Computed values

At the r2SCAN-D4//ωB97X-D3(BJ) level, the gas-phase ion-pair formation e⁻ + iPrOH → CH3CH(CH2)OH⁺ (rearranged) + H⁻ + e⁻ (parent molecule: isopropanol) (remark: not checked against measurements) shows a thermochemical threshold energy at 0 K of 9.23 eV.
According to r²SCAN, one added water molecule (whole or as two hydroxyls) in amorphous In-Zn oxide (In:Zn = 1:5) (at a site beside a void where it rests at charge 0 as two hydroxyls, with O bonded to Zn at 1.94 Å, Zn at 2.08 Å, Zn at 2.12 Å, and O bonded to Zn at 1.95 Å, Zn at 1.99 Å, Zn at 2.44 Å) (remark: a learned potential made the glass; not checked against measurements, and a related check on crystals missed; one site in one model; includes a lasting rearrangement of the glass) has an energy as two hydroxyls less that as the whole molecule of -0.85 eV.
At the r2SCAN+rVV10 level, zincblende GaN with 41.7% Lu cation substitution (σ = 0, single SQS configuration, Ga28Lu20N48) (remark: not checked against measurements) shows an energy relative to the wurtzite phase of 74.4 meV per formula unit.
According to r²SCAN, As on Si's site next to C on Si's site in 4H-SiC (P63mc) (4H polytype, charge +1, C1 symmetry, local vibrational mode: the 5th highest of 6 found about its light atoms, mainly a stretch of C-C, in a phonon gap) (remark: the defect has a further local mode, which wasn't calculated) has a share of the mode's kinetic energy (on a C 1.69 Å from the defect's C) of 0.45, a share of the mode's kinetic energy (on the defect's C) of 0.12, a share of the mode's kinetic energy (on a C 1.67 Å from the defect's C, the higher in share of 2 such) of 0.07, a share of the mode's kinetic energy (on a C 1.67 Å from the defect's C, the lower in share of 2 such) of 0.07 and a share of the mode's kinetic energy (on a C 1.68 Å from the defect's C) of 0.03.
According to ωB97M(2)//PBE0-D3(BJ), the gas-phase reaction SiMe3(NHSiMe3) + H2O → SiMe2(NHSiMe3)(OH) + CH4 (remark: not checked against measurements; the barrier from the reactants' complex may be much higher) has an activation enthalpy at 298 K (one step, from separated reactants) of 185.7 kJ/mol.
At the transition-state theory on HSE06-D3(BJ)//r2SCAN+rVV10 level, the reaction O-H* + MoO2Cl2 → O-MoO2Cl* + HCl on hydroxylated m-ZrO2(-111) with 4.5 × 10¹⁴ bridging OH/cm² (1.33 nm² supercell, gas pressure 10 Pa) (remark: not checked against measurements) shows a Arrhenius activation energy of desorption of the gaseous product (250 °C) of 0.63 eV and a log10 of the rate constant of desorption of the gaseous product in s⁻¹ (250 °C) of 9.3.
At the LDA level, SrTiO3 (perovskite) ((001) film at +0.5% biaxial strain, space group Ima2, pseudocubic axes a ≤ b) (remark: not checked against measurements; its symmetry isn't settled; omits the quantum motion that keeps real SrTiO3 non-polar) shows a mean polar displacement of Ti along a of 0.038 Å, a mean polar displacement of Ti along b of 0.038 Å and a mean polar displacement of Ti along c of 0.000 Å.
At the HSE level, an Ir-for-Hf substitution (Ir(Hf)) in monoclinic HfO2 (P21/c) (charge-state-specific ground-state geometry) (remark: the supercell may bias an open shell's anisotropy; not checked against measurements) shows a transition level above the valence band top at a hydrostatic volume change of -1.5% (0/-1) of 2.648 eV, a transition level above the valence band top at a hydrostatic volume change of +1.5% (0/-1) of 2.559 eV, a transition level above the valence band top at -2% biaxial strain in the (001) plane (0/-1) of 2.782 eV, a transition level above the valence band top at +2% biaxial strain in the (001) plane (0/-1) of 2.479 eV, a transition level above the valence band top at -1% strain under uniaxial stress along [100] (0/-1) of 2.643 eV and a transition level above the valence band top at +1% strain under uniaxial stress along [100] (0/-1) of 2.543 eV.
At the ωB97M-V//ωB97X-D3(BJ) level, the ZrI2 + O channel of gas-phase ZrOI2 dissociation (remark: not checked against measurements) shows a bond dissociation energy at 0 K of 7.57 eV.
According to DLPNO-CCSD(T)/CBS//B3LYP-D4 plus ωB97M-V/SMD solvation, Si-Si bond cleavage in Si(SiH3)2F-SiH3 (a cluster model of silicon) by F⁻ in aqueous solution (associative attack at 1 molar etchant, with 3 more water molecules included explicitly) (remark: this method missed its lab check) has a Gibbs energy barrier at 25 °C (largest rise from the reactants or any minimum reached first) of 85.5 kJ/mol and a log10 of the Eyring rate per bond in s⁻¹ (25 °C, 1 mol/L of etchant) of -2.2.
According to r²SCAN, an O atom (bonded to 1 In, 1 Ga and 1 Zn; 3.97 Å from the defect) at an O vacancy holding one H (charge +1; as H on metal; the missing O was bonded to 1 In, 1 Ga and 1 Zn; nearest metals In at 2.0 Å, Zn at 2.0 Å, Ga at 3.4 Å, In at 3.6 Å and Zn at 4.1 Å) in a-InGaZnO4 (low density, 4.75 g/cc) (remark: not checked against measurements; a learned potential made the glass; without the cell's charged background, about 0.2 eV higher per unit of positive charge; with the core hole its sign may differ) has an initial-state O 1s binding-energy shift (relative to its element's mean in the defect-free film) of -0.32 eV and an initial-state O 1s binding-energy shift (relative to the same atom without the defect) of 0.21 eV.
According to HSE, polar orthorhombic (Pca21) HfO2 with Lu on 12.5% of the cation sites and Ta on 12.5% of the cation sites (stress-free, one quasi-random Hf24Lu4Ta4O64 cell, single domain, axis 1 the long one and 3 along the polarization as counted from fluorite) (remark: not checked against measurements) has a piezoelectric constant e33 of -1.36 C/m², a piezoelectric constant e31 of -2.18 C/m², a piezoelectric constant e32 of -1.48 C/m², a piezoelectric constant e15 of -0.36 C/m² and a piezoelectric constant e24 of 0.58 C/m².
At the r2SCAN+rVV10 level, antipolar orthorhombic (Pbca) Hf0.5Zr0.5O2 with Ge on 6.25% of the cation sites (clamped to the polar phase's (001) plane at -3% biaxial strain, in its own lowest orientation, one quasi-random Hf15Zr15Ge2O64 cell) shows an effective coordination number of O of 3.3 and a mean bond length of O of 2.115 Å.
At the harmonic transition-state theory on rev-vdW-DF2 level, the reaction cod* → cyclo[CH2CH2CHCHCH2CHCHCH]* + H* on Cu(111) (cod: 1,5-cyclooctadiene) (remark: this method missed its lab check on barriers) shows a log10 of the forward rate constant in s⁻¹ (200 °C) of 3.4, a log10 of the forward rate constant in s⁻¹ (300 °C) of 5.0, a log10 of the forward rate constant in s⁻¹ (400 °C) of 6.1, a log10 of the backward rate constant in s⁻¹ (300 °C, per site at unit coverages) of 8.3 and a log10 of the reaction probability per collision from the gas (300 °C) of -5.5.
At the r²SCAN level, a Zn atom (bonded to 3 O; 3.28 Å from the defect) at interstitial H (charge +1; as a hydroxyl; nearest metals Zn at 2.3 Å, In at 2.6 Å, In at 2.8 Å, In at 2.9 Å and Zn at 3.2 Å) in amorphous indium zinc oxide with an atomic In:Zn ratio of 1:2 (remark: such values missed their lab check; a learned potential made the glass) shows a quadrupole coupling C_Q of ⁶⁷Zn of 54.4 MHz and a field-gradient asymmetry η of 0.24.
According to HSE06-D3//r2SCAN+rVV10, EtSH adsorbed on hydroxylated hexagonal La2O3(0001), with 10.0 OH per nm² (molecular adsorption, coverage 0.83 nm⁻²) (remark: not checked against measurements; one of several forms of this termination; the surface is metastable, as it has a lower form; at best metastable, as a reacted form is lower in r2SCAN+rVV10) has an adsorption energy (negative if bound) of -0.70 eV.